| Crystal | Symmetry | Case | Theory | Remark | Result |
|---|---|---|---|---|---|
| Pd2PtTe6 | R-3, No. 148 | (10-10) facet, thickness t = 8.1 Å | r2SCAN | - | mean density of states in a window of roughly ±0.2 eV centred on EF 0.502 states/eV per atom |
| AlAuNiZr | P-3m1, No. 164 | - | r²SCAN+rVV10 | - | mean density of states in a window of roughly ±0.2 eV centred on EF 0.457 states/eV per atom |
| Ga4Sc3Ge2 | P-62m, No. 189 | - | r2SCAN | - | mean density of states in a window of roughly ±0.2 eV centred on EF 0.391 states/eV per atom |
| Ti2GaC MAX phase | P63/mmc | - | PBEsol | - | mean density of states in a window of roughly ±0.2 eV centred on EF 0.339 states/eV per atom |
| AlCu2Ba | Pmmn, No. 59 | (010) facet, thickness t = 10.4 Å | HSE06 | doubtful | mean density of states in a window of roughly ±0.2 eV centred on EF 0.343 states/eV per atom |
| Rh6Mn2B | Fm-3m, No. 225 | (111) facet, thickness t = 4.5 Å | r²SCAN+rVV10 | - | mean density of states in a window of roughly ±0.2 eV centred on EF 1.222 states/eV per atom; spin polarization near EF 5.50 %; largest single-site spin moment (m_max) 4.271 μB |
| Pt3Fe2 | Fdd2, No. 43 | (010) facet, thickness t = 6.5 Å | MS-PBEl | - | mean density of states in a window of roughly ±0.2 eV centred on EF 0.696 states/eV per atom; spin polarization near EF -32.52 %; largest single-site spin moment (m_max) 3.313 μB |
| BiZnMg | C2/m, No. 12 | nanosheet, N = 2 layers | vdW-DF3-opt2 | - | mean density of states in a window of roughly ±0.2 eV centred on EF 0.251 states/eV per atom |
| MgCaS2 | - | (001)-oriented slab, about 8 Å thick, orientation given in the ordered crystal's axes, with copper in place of the outermost magnesium | PBEsol | - | mean density of states in a window of roughly ±0.2 eV centred on EF 0.539 states/eV per atom |
| Zr2TiZn3 | P4/mmm | - | r²SCAN+SOC | - | mean density of states in a window of roughly ±0.2 eV centred on EF 0.303 states/eV per atom |
| In4Ag | I4/m, No. 87 | (110) facet, thickness t = 9.8 Å | PBEsol | doubtful: the k-mesh, or the interpolation on it, may be too coarse | mean density of states in a window of roughly ±0.2 eV centred on EF 0.459 states/eV per atom |
| Hf4SbAsP2 | P-6m2 | (11-20) surface, 5.6 Å film | r2SCAN | - | mean density of states in a window of roughly ±0.2 eV centred on EF 0.332 states/eV per atom |
| CsCl-type PdCa | Pm-3m, No. 221 | (110) facet, thickness t = 7.4 Å | r²SCAN+D3(BJ)-ATM | doubtful | mean density of states in a window of roughly ±0.2 eV centred on EF 0.342 states/eV per atom |
| GaLa2Te | R-3m, No. 166 | (11-20) facet, thickness t = 4.3 Å | HSE06 | doubtful | mean density of states in a window of roughly ±0.2 eV centred on EF 0.666 states/eV per atom |
| Al3In2RhY3 | P-62m, No. 189 | (10-10) facet, thickness t = 12.3 Å | MGGAC | - | mean density of states in a window of roughly ±0.2 eV centred on EF 0.645 states/eV per atom |
| CrAl8 | I4/mmm | - | HSE06 | - | mean density of states in a window of roughly ±0.2 eV centred on EF 0.394 states/eV per atom; spin polarization near EF 6.94 %; largest single-site spin moment (m_max) 3.612 μB |